DFT results

At the r²SCAN level, AgAu6Al (P4/mmm) shows a ratio of absorption cross-section to particle volume for a small sphere suspended in water at wavelengths of 400 to 700 nm of 26 μm²/μm³ and a ratio of absorption cross-section to particle volume for a small sphere suspended in water at wavelengths of 700 to 1350 nm of 1.6 μm²/μm³. At the r²SCAN level, NbCo2B4 (Immm) shows a ratio of absorption cross-section to particle volume for a small sphere suspended in water at wavelengths of 400 to 700 nm of 13 μm²/μm³ and a ratio of absorption cross-section to particle volume for a small sphere suspended in water at wavelengths of 700 to 1350 nm of 4.5 μm²/μm³. According to r²SCAN, ZrAl8C7 (R-3m) has a ratio of absorption cross-section to particle volume for a small sphere suspended in water at wavelengths of 400 to 700 nm of 8.3 μm²/μm³ and a ratio of absorption cross-section to particle volume for a small sphere suspended in water at wavelengths of 700 to 1350 nm of 1.1 μm²/μm³. At the r²SCAN level, Ca4Al2N (I41/amd) shows a ratio of absorption cross-section to particle volume for a small sphere suspended in water at wavelengths of 400 to 700 nm of 17 μm²/μm³ and a ratio of absorption cross-section to particle volume for a small sphere suspended in water at wavelengths of 700 to 1350 nm of 5.3 μm²/μm³. At the r²SCAN level, Au5Sn4Sb (R-3m) shows a ratio of absorption cross-section to particle volume for a small sphere suspended in water at wavelengths of 400 to 700 nm of 7.0 μm²/μm³ and a ratio of absorption cross-section to particle volume for a small sphere suspended in water at wavelengths of 700 to 1350 nm of 1.5 μm²/μm³. According to r²SCAN, YMg2Cu4 (I4/mmm) has a ratio of absorption cross-section to particle volume for a small sphere suspended in water at wavelengths of 400 to 700 nm of 19 μm²/μm³ and a ratio of absorption cross-section to particle volume for a small sphere suspended in water at wavelengths of 700 to 1350 nm of 3.7 μm²/μm³. According to r²SCAN, La2Ni2Al (P4/mbm) has a ratio of absorption cross-section to particle volume for a small sphere suspended in water at wavelengths of 400 to 700 nm of 15 μm²/μm³ and a ratio of absorption cross-section to particle volume for a small sphere suspended in water at wavelengths of 700 to 1350 nm of 4.9 μm²/μm³. According to r²SCAN, BaPdSnSi2 (I4mm) has a ratio of absorption cross-section to particle volume for a small sphere suspended in water at wavelengths of 400 to 700 nm of 15 μm²/μm³ and a ratio of absorption cross-section to particle volume for a small sphere suspended in water at wavelengths of 700 to 1350 nm of 6.7 μm²/μm³. According to r²SCAN, Ca3Zn8Sn3 (Immm) has a ratio of absorption cross-section to particle volume for a small sphere suspended in water at wavelengths of 400 to 700 nm of 14 μm²/μm³ and a ratio of absorption cross-section to particle volume for a small sphere suspended in water at wavelengths of 700 to 1350 nm of 3.7 μm²/μm³. At the r²SCAN level, Er4NiGa12 (Im-3m) shows a ratio of absorption cross-section to particle volume for a small sphere suspended in water at wavelengths of 400 to 700 nm of 10 μm²/μm³ and a ratio of absorption cross-section to particle volume for a small sphere suspended in water at wavelengths of 700 to 1350 nm of 3.4 μm²/μm³. At the r²SCAN level, Ca2Pt2Sb (C2/c) shows a ratio of absorption cross-section to particle volume for a small sphere suspended in water at wavelengths of 400 to 700 nm of 18 μm²/μm³ and a ratio of absorption cross-section to particle volume for a small sphere suspended in water at wavelengths of 700 to 1350 nm of 6.6 μm²/μm³. According to r²SCAN, Nb6CrRu5 (Cmmm) has a ratio of absorption cross-section to particle volume for a small sphere suspended in water at wavelengths of 400 to 700 nm of 8.1 μm²/μm³ and a ratio of absorption cross-section to particle volume for a small sphere suspended in water at wavelengths of 700 to 1350 nm of 4.0 μm²/μm³. According to r2SCAN+rVV10, Ni2PdTe6 (P-31m) has a ratio of absorption cross-section to particle volume for a small sphere suspended in water at wavelengths of 400 to 700 nm of 20 μm²/μm³ and a ratio of absorption cross-section to particle volume for a small sphere suspended in water at wavelengths of 700 to 1350 nm of 3.5 μm²/μm³. At the r²SCAN level, Pt8Zn (I4/mmm) shows a ratio of absorption cross-section to particle volume for a small sphere suspended in water at wavelengths of 400 to 700 nm of 13 μm²/μm³ and a ratio of absorption cross-section to particle volume for a small sphere suspended in water at wavelengths of 700 to 1350 nm of 2.5 μm²/μm³. At the r2SCAN+rVV10 level, Hf2SbSe6 (C2/m) shows a ratio of absorption cross-section to particle volume for a small sphere suspended in water at wavelengths of 400 to 700 nm of 9.1 μm²/μm³ and a ratio of absorption cross-section to particle volume for a small sphere suspended in water at wavelengths of 700 to 1350 nm of 2.7 μm²/μm³. At the r²SCAN level, Fe2NiIr (Cmmm) shows a ratio of absorption cross-section to particle volume for a small sphere suspended in water at wavelengths of 400 to 700 nm of 9.1 μm²/μm³ and a ratio of absorption cross-section to particle volume for a small sphere suspended in water at wavelengths of 700 to 1350 nm of 3.2 μm²/μm³. At the r²SCAN level, LaHfIn6 (P4/mmm) shows a ratio of absorption cross-section to particle volume for a small sphere suspended in water at wavelengths of 400 to 700 nm of 14 μm²/μm³ and a ratio of absorption cross-section to particle volume for a small sphere suspended in water at wavelengths of 700 to 1350 nm of 4.2 μm²/μm³. According to r²SCAN, Mg2HfZn9 (R-3m) has a ratio of absorption cross-section to particle volume for a small sphere suspended in water at wavelengths of 400 to 700 nm of 9.6 μm²/μm³ and a ratio of absorption cross-section to particle volume for a small sphere suspended in water at wavelengths of 700 to 1350 nm of 4.0 μm²/μm³. At the r²SCAN level, TaNbMo2 (P4/mmm) shows a ratio of absorption cross-section to particle volume for a small sphere suspended in water at wavelengths of 400 to 700 nm of 12 μm²/μm³ and a ratio of absorption cross-section to particle volume for a small sphere suspended in water at wavelengths of 700 to 1350 nm of 4.0 μm²/μm³. At the r²SCAN level, ThMn2Si2 (I4/mmm) shows a ratio of absorption cross-section to particle volume for a small sphere suspended in water at wavelengths of 400 to 700 nm of 14 μm²/μm³ and a ratio of absorption cross-section to particle volume for a small sphere suspended in water at wavelengths of 700 to 1350 nm of 4.4 μm²/μm³. According to r²SCAN, PdPtB (P2/m) has a ratio of absorption cross-section to particle volume for a small sphere suspended in water at wavelengths of 400 to 700 nm of 16 μm²/μm³ and a ratio of absorption cross-section to particle volume for a small sphere suspended in water at wavelengths of 700 to 1350 nm of 7.4 μm²/μm³. At the r²SCAN level, Mg3Rh2Ga9 (Immm) shows a ratio of absorption cross-section to particle volume for a small sphere suspended in water at wavelengths of 400 to 700 nm of 11 μm²/μm³ and a ratio of absorption cross-section to particle volume for a small sphere suspended in water at wavelengths of 700 to 1350 nm of 4.1 μm²/μm³. According to r²SCAN, Mn5SiP2 (Immm) has a ratio of absorption cross-section to particle volume for a small sphere suspended in water at wavelengths of 400 to 700 nm of 16 μm²/μm³ and a ratio of absorption cross-section to particle volume for a small sphere suspended in water at wavelengths of 700 to 1350 nm of 5.8 μm²/μm³. At the r²SCAN level, Mg14AgAl (P4/mmm) shows a ratio of absorption cross-section to particle volume for a small sphere suspended in water at wavelengths of 400 to 700 nm of 5.1 μm²/μm³ and a ratio of absorption cross-section to particle volume for a small sphere suspended in water at wavelengths of 700 to 1350 nm of 1.2 μm²/μm³.